compound  space group  system  method  remark  cut-off frequency below which phonon modes account for 50% of the lattice heat conduction [THz]  Λph at 50% cumulative κph [nm]
zinc blende SiC  -  vanadium substitutional on silicon, BTE-RTA, T = 300 K, q = +1, n_def = 1e20 cm⁻³, carrier-phonon scattering not included  r²SCAN + T-matrix and Boltzmann transport  this method missed its lab check on dopants that give free carriers; the defect's scattering is probably a little low; may not be converged in the phonon mesh  3.3  990
argutite (GeO2)  -  sulfur substitutional on oxygen, uncharged defects at 1E20/cm3, 300 K, relaxation-time approx.  r²SCAN + T-matrix and Boltzmann transport  this method missed its lab check  4.0  48
zinc blende Ge0.5Si0.5  F-43m  boron substitutional on silicon, single-mode RTA at T = 300 K, ordered approximant, net defect charge -1 e, 1×10²⁶ defects/m³, e-ph scattering omitted  PBEsol (partly with r²SCAN force constants) + T-matrix and Boltzmann transport  the same calculation in r2SCAN missed its lab check on dopants that give free carriers; the real, disordered material conducts heat much less well  1.7  1000
cubic BP  -  vacancy on the P sublattice, BTE-RTA, T = 300 K, q = +1, n_def = 1e20 cm⁻³, carrier-phonon scattering not included  HSE06 (partly with r²SCAN force constants) + T-matrix and Boltzmann transport  the same calculation in r2SCAN missed its lab check on dopants that give free carriers; from a small supercell, whose images affect the defect strongly; a lower structure may have been missed; this charge state may not be the stable one  2.7  840